Calculated properties

DFT-r2SCAN predicts that an N vacancy near the interface of Si4O5N2 on Si(001) (0.4 Å into the amorphous Si4O5N2 from interface 1, at a site bonded to 3 Si) (remark: one site in one model; shallow levels aren't counted; the defect moves or rebonds away from this site) has a charge state of lowest formation energy with E_F at the silicon valence band edge of 1 e and a most stable charge state for a Fermi level at the Si conduction-band edge of 0.00 e. ωB97M-V//ωB97X-D3(BJ) gives electron-impact polar dissociation of RuF gas to F⁻ + Ru⁺ (remark: not checked against measurements; an atom's spin-orbit lowering may be too small) a thermodynamic threshold energy at 0 K of 8.10 eV. DFT-PBEsol predicts that (Al, Ce)-codoped Pbcn HfO₂ with 12.5% Al and 6.25% Ce on the cation sublattice and 3.12% compensating vacancies on the O sublattice (fully relaxed Hf₂₆Al₄Ce₂O₆₂ supercell, one special quasi-random structure) (remark: not checked against measurements) has a theoretical bandgap energy (counting any defect levels) of 1.8 eV. rev-vdW-DF2 gives the reaction Al(CH3)2* + WCl5* → Al(CH3)2Cl* + WCl4* on W(110) (remark: this method missed its lab check; close to its periodic image, so may depend on the cell's size; only an estimate, as no saddle converged; further bonds break past the saddle) an energy barrier measured from the isolated adsorbed reactants of 0.13 eV. rev-vdW-DF2 gives the reaction Ta(CH3)* + H* → Ta* + CH4* on N-terminated ε-TaN(10-11) (remark: this method puts whole depositions too far uphill) a ΔE_rxn (species adsorbed separately) of 1.25 eV. ωB97M-V/SMD//B3LYP-D4 gives the aqueous cleavage of the Ta-O bond of TaO(OH)2-OTaO(OH)2 (a cluster model of Ta2O5) by HF (3 further explicit waters, etchant at 1 mol/L, a path on which the metal first binds the new group) (remark: this method missed its lab check; includes the metal's uptake of water; the metal may hold too few waters; forms with a further bridge, which can be much lower, were left out) an E_el(reactant complex) − E_el(separated reactants) of -102.8 kJ mol⁻¹, an electronic energy of the first saddle point (Ta–F bond formation) measured from the separated reactants of -93.5 kJ mol⁻¹, an electronic energy of intermediate I1 (bond retained, non-aqua ligand newly attached to the metal) measured from the separated-reactant limit of -196.7 kJ mol⁻¹, a ΔE(TS2, 2 H transfers) relative to separated reactants of -121.7 kJ mol⁻¹, an electronic energy of the second intermediate (bond intact, new non-water ligand on the metal) relative to separated reactants of -176.9 kJ mol⁻¹ and a relative electronic energy of TS3 (Ta-O scission, separated reactants set to zero) of -106.4 kJ mol⁻¹. optB86b-vdW predicts that 1L-WS₂/1L-MoS₂/1L-WS₂ (AbA CaC AbA) (anion positions in capital letters, lowest plane first, strained to remove the lattice mismatch) (remark: not checked against measurements) has a vdW gap d_vdW between layers 1 and 2 from the bottom (atomic plane to atomic plane) of 3.055 Å and a vdW gap d_vdW between layers 2 and 3 from the bottom (atomic plane to atomic plane) of 3.055 Å. DFT-r2SCAN predicts that MoSi2 in I4/mmm (C11b structure, under a constant hydrostatic pressure of 4 GPa, in tension along [100], other stresses relaxed, stress and strain counted from the hydrostatic state) (remark: past the first instability in r2SCAN) has an ε_trans (⊥ load, ⊥ [010]) at ε_axial = +15% of -1.7 %, an ε_trans (⊥ load, ⊥ [010]) at ε_axial = +16.2% of -1.8 %, an ε_trans (⊥ load, ⊥ [010]) at ε_axial = +17.5% of -1.9 % and an ε_trans (⊥ load, ⊥ [010]) at ε_axial = +20% of -1.7 %. harmonic transition-state theory on optB88-vdW//rev-vdW-DF2 gives the elementary step CH₂NH* → CHNH* + H* at the Al/Ni-terminated (110) surface of NiAl (remark: the same calculation in rev-vdW-DF2 missed its lab check on barriers) a log10 of the forward rate constant in s⁻¹ at 200 °C of 8.0, a log10 of the forward rate constant in s⁻¹ at 300 °C of 9.0, a log10 of the forward rate constant in s⁻¹ at 400 °C of 9.6, a log10 of the site-normalized backward rate constant in s⁻¹ at unit coverages, 300 °C of 8.3 and a log10 of the reaction probability per gas-surface collision at 300 °C of 0.0. DFT-PBEsol gives the band of the bend of OH bonded to Si (mixed with the Si-O stretch of OH bonded to Si; motion of the slab's own bonds; the 3rd highest in wavenumber of 3 such; one mode per cell) at the reacting site after the step O-H* + SiH3(NiPr2) → O-SiH3* + HNiPr2 on a-SiO₂ surface at a coverage of 4.1 OH/nm² (lateral cell size 1.5 nm²) (remark: not checked against measurements; one small patch, and a learned potential made the glass; the product may have lower forms; less sure, as it couples to atoms that were held; rough, from few k-points) an absolute IR intensity A per cell (E ∥ surface, both directions summed) of 410 km/mol. rev-vdW-DF2 gives CH3CH2CHC adsorbed on Al/Sc-terminated Al3Sc(111) a minimum bond length from adsorbed-species carbon to surface aluminum of 2.05 Å, a minimum bond length from adsorbed-species carbon to surface scandium of 2.23 Å and a r_max(C–C), adsorbate-internal bonds of 1.53 Å. transition-state theory on optB88-vdW//r2SCAN+rVV10 gives the reaction [C4H9O3P]H* + MoF6 → [C4H9O3P]MoF5* + HF at a full inhibitor layer of butylphosphonic acid (bound by BuPO3H2 → PC4H10O3* + ½ H2; 5.6 per nm²), less one molecule per cell, on bare TiN(100) slab (10 Pa gas pressure, 1.78 nm² cell) (remark: not checked against measurements; from a constrained structure, not a true saddle; the top may be a constrained point on the way into the layer; with estimated vibrations) a log10 of the probability of reaction per gas-surface collision at 400 °C of 0.0. ωB97M-V//r2SCAN+rVV10 gives the reaction Zr* + 4 F* + 2 Zn(C2H5)2(g) → Zr vacancy + ZrF2(C2H5)2(g) + 2 ZnF(C2H5)(g) at a top Zr atom (originally bonded to 6 F) on ZrF₄ (β polymorph), (1̄11) surface (lateral cell area of 1.80 nm²) (remark: r2SCAN+rVV10 missed its lab check on which materials etch) an overall ΔE per removed atom of 5.15 eV. r2SCAN+rVV10 gives a 180° ferroelectric domain wall lying in the (101̄0) plane of wurtzite ZnS (IDB* zigzag inversion domain boundary, +4% biaxial strain perpendicular to the c axis) a mean Zn bond length inside a domain of 2.371 Å, an average bond length of Zn at the domain wall of 2.373 Å and a mean bond length l_av of Zn at the top of the barrier to domain-wall motion of 2.407 Å. CCSD(T)//ωB97X-D3(BJ) predicts that the electron-attachment-induced fragmentation of vapor-phase SnOI into SnI⁻ and neutral O (remark: not checked against measurements) has a thermodynamic threshold energy at 0 K of 1.79 eV. DFT-HSE06 predicts that lanthanum- and cerium-doped Pca2_1 HfO₂ with the two dopants on 6.25% and 3.12% of the cation sites respectively and 1.56% of the O sites vacant for charge compensation (fully relaxed Hf₂₉La₂CeO₆₃ supercell, one special quasi-random structure) (remark: not checked against measurements) has an ε_∞ (mean) of 4.43. PBEsol on HSE06 geometries predicts that Zn incorporated on the Si sublattice in 4H-silicon carbide (4H polytype, charge 0, spin 1, on the hexagonal site of Si, about Cs symmetry, nucleus: Si with 4 C at 1.87 to 1.90 Å, 3.71 Å from the atom with the most spin, mean of 2 alike) (remark: rough, as it's sensitive to the k-mesh; the isotropic part lacks core polarization) has a ²⁹Si a_iso of 7.02 MHz and an axial spin-dipolar term b of the ²⁹Si A-tensor (A∥ = a_iso + 2b) of -1.05 MHz. r2SCAN+rVV10 predicts that the reaction MoCl5 → MoCl4* + Cl* on hydroxylated m-ZrO₂(1̄11) with 4.5 bridging OH/nm² (lateral cell area: 1.33 nm²) (remark: an unconfirmed saddle; other bonds change too; the saddle may be that of another motion) has a d_TS(Mo–O) of the bond formed in the reaction of 1.71 Å, a d_TS(Cl–Zr) of the bond formed in the reaction of 2.54 Å, a Mo–Cl separation at the saddle point for the bond that breaks of 3.56 Å and a lower bound on the imaginary frequency of the transition state of 25 1/cm. harmonic transition-state theory on RPBE//rev-vdW-DF2 gives the reaction Mo((CH3)3CN)(NH)* → Mo((CH3)3CN)* + NH* on Mo/N-terminated β-Mo2N(001) (remark: the program warned about an electronic state) a log10 of the forward rate constant in s⁻¹ at 200 °C of -4.4, a log10 of the forward rate constant in s⁻¹ at 300 °C of -1.3, a log10 of the forward rate constant in s⁻¹ at 400 °C of 0.8 and a log10 of the site-normalized backward rate constant in s⁻¹ at unit coverages, 300 °C of 7.4. r2SCAN+rVV10 predicts that the band of the bend of GeH bonded to Ge and two Si (2 modes per cell) at the reacting site after the step SiH4(g) → SiH3* + H* (at the two atoms of one dimer (bare Ge and bare Ge)) on (2×1) Si(001) with H termination everywhere else (lateral cell size 2.4 nm²) (remark: the product may have lower forms) has a min. harmonic freq. in the band of 557 1/cm and an ω_harm (highest mode of the band) of 575 1/cm. r2SCAN with a full core hole gives an O atom (neighbours Zn at 1.89 Å (which has 4 O), Zn at 1.99 Å (4 O), Zn at 2.03 Å (4 O), Zn at 2.08 Å (4 O)) in In-Ga-Zn oxide (amorphous, 1:1:4 metal atomic ratio) (sample 4, generated by quenching, no defect introduced, smeared by 1 eV, energy axis anchored to the peak position measured for ZnO) (remark: not checked against measurements; a learned potential made the glass) a cross section at the 1st of 2 maxima in the O K-edge NEXAFS spectrum of 1.11 Mb and a X-ray absorption cross-section σ at the 2nd of 2 O K-edge peaks of 0.54 Mb. r2SCAN+rVV10 gives Mo interstitial inside the layer of free-standing monolayer 2H-MoSe₂ (remark: the same atoms are lower as another defect; not checked against measurements) a formation energy of the neutral defect relative to bulk bcc Mo of 4.58 eV, a defect formation energy in the neutral charge state, Mo-rich limit of 4.58 eV and a defect formation energy in the neutral charge state, Se-rich limit of 6.63 eV. r2SCAN+rVV10 predicts that layered hexagonal Al₀.₆₇Sc₀.₃₃N (layers constrained to be planar) co-doped with 2.08% Mg on the cation sublattice and 2.08% O on the anion sublattice (fully relaxed Al₃₁Sc₁₆MgN₄₇O supercell, one special quasi-random structure) (remark: not checked against measurements) has a lattice parameter a of 3.432 Å and a unit-cell dimension along the c axis of 4.285 Å. rev-vdW-DF2 gives the reaction CH₃N(CH₂)CH₃* + O* → CH₃N(CH₂)CH₂* + OH* on the Mo(110) surface (remark: this method missed its lab check) an energy barrier measured from the isolated adsorbed reactants of 1.30 eV.